Calculated properties

Q: What does hybrid DFT (HSE06) give for ordered Sn₀.₅Ge₀.₅P₂Te₄ (space group C2/m, monoclinic)?
A: The calculated Eg is 0.31 eV.